r2SCAN gives GaWN3 (Cmme) a magnetic moment per atom of 0.00 μB per atom.

PBEsol predicts that tetragonal Tc3Si (P42/n) has a volume per atom of 13.7 Å^3/atom.

the study of a defect (r2SCAN+rVV10, against HSE06's band edges) predicts that H in an interstitial position (H_i) in monoclinic Al3AsP2 (Cc) has a defect formation enthalpy at mid-gap E_F under the growth conditions most favourable to the defect of 1.98 eV.

r2SCAN+rVV10 gives cubic Cs2AgNdCl6 (Fm-3m) a bulk elastic modulus of 30 GPa.

the study of doping limits (r2SCAN+rVV10, against HSE06's band edges) predicts that tetragonal boron thiophosphate (BPS4) (I-4) has a p-type pinning level E_pin − E_VBM of 0.44 eV and an E_CBM − E_pin for n-type doping of 0.85 eV.

LDA predicts that the (111) tetragonal TiGaAlGe surface (P4/nmm) has a work function of 4.42 eV.

r2SCAN+D4 predicts that monoclinic Bi3SbS6 (Cm) has a volume per atom of 26.8 Å^3/atom.

r2SCAN gives a neutral Ir-site vacancy (V_Ir) in cubic RuIr3Ga4 (Im-3m) (iridium-rich environment) an E_form of 0.80 eV.

r2SCAN predicts that the (001) tetragonal Mo5Ge3 surface (I4/mcm) has a specific surface energy of 1.85 J m-2.

r2SCAN+rVV10 predicts that orthorhombic AlTi4Ge2AsO16 (Cmmm) has a volume per atom of 9.7 Å^3/atom.

r2SCAN gives cubic Y4Ir2N (Fd-3m) a formation energy of -1.04 eV/atom.

r2SCAN+rVV10 gives the (101) tetragonal Al2TeS2 surface (I41md) (remark: may be polar) a specific surface energy of 0.87 J m-2.

G0W0@r2SCAN (with r2SCAN's spin-orbit coupling added) predicts that monoclinic TaS2Br2 (C2/m) has a calculated G0W0+SOC direct band gap of 2.98 eV and a calculated ΔE_g (direct minus fundamental, SOC-corrected G0W0) of 0.00 eV.

r2SCAN+D4 predicts that trigonal Ra5Hg4As2 (P-3m1) has an exfoliation energy normalised by in-plane area of 17.7 meV/Å^2 and an exfoliation energy without dispersion correction of 14.3 meV/Å^2.

HSE06 predicts that Li8P2Se (Immm) has a magnetic moment per atom of 0.00 μB per atom.

PET-MAD predicts that the (01-18) rhombohedral Ca16Bi12Sc15NbS20 surface (R3m) has a MLIP molecular adsorption energy of H2 (MLIP-relaxed structures) of -0.23 eV.

r2SCAN predicts that a neutral O-site vacancy (V_O) in cubic Ag2Ru2O7 (Fd-3m) has a total magnetic moment difference (cell with one vacancy minus perfect cell) of 0.63 Bohr magnetons.

r2SCAN+rVV10 predicts that Heusler Ru2TiSi has a magnetic moment per atom of 0.00 μB per atom.

r2SCAN predicts that Y3Ni2 (C2/m) has a formation energy of -0.30 eV/atom.

r2SCAN gives rhombohedral Zr2Re3Os (R-3) a bulk elastic modulus of 269 GPa.

r2SCAN+rVV10 predicts that the (001) monoclinic BaSr(TeO3)2 surface (P21) has an ionization potential (semilocal DFT) of 5.59 eV and a semi-local DFT electron affinity (EA) of 1.49 eV.

r2SCAN gives the (100) orthorhombic Ti4O surface (Pmmm) a specific surface energy of 2.08 J m-2.

r2SCAN+U predicts that monoclinic La2WMoO6 (P21/c) has a shear modulus of 65 GPa and a Young's modulus E of 173 GPa.

r2SCAN predicts that monoclinic Nb3Fe3Al2 (C2/c) has a shear modulus of 82 GPa and a Young's modulus E of 211 GPa.

r2SCAN+rVV10 gives orthorhombic Ba2AuO3 (Cmcm) a magnetic moment per atom of 0.00 μB per atom.

r2SCAN+rVV10 gives orthorhombic Pb5Ti4O13 (Pmmn) a density ρ of 8.08 g cm⁻³, a signed distance to the hull of all other phases (positive above) of 4 meV atom⁻¹ and an E_coh per atom of 5.76 eV/atom.

an optimally tuned hybrid with spin-orbit coupling gives monoclinic potassium lead chloride (KPb2Cl5) (P21/c) a calculated band gap of 5.10 eV. When it is measured, the band gap is 4.79 eV (monoclinic).

r2SCAN predicts that hexagonal W4Co15 (P63/m) has a bulk elastic modulus of 224 GPa.

r2SCAN predicts that the (10-11) hexagonal PaGa3 surface (P63/mmc) has a specific surface energy of 1.25 J m-2.

r2SCAN predicts that LaY2In3O9 (P63cm) has a density ρ of 6.13 g cm⁻³, a signed distance to the hull of all other phases (positive above) of 14 meV atom⁻¹ and an E_coh per atom of 5.82 eV/atom.

r2SCAN gives NaTa9Bi2 (P4/mmm) a bulk elastic modulus of 98 GPa.

r2SCAN+rVV10 predicts that trigonal Ba2MgH6 (P-3m1) has a volume per atom of 13.9 Å^3/atom.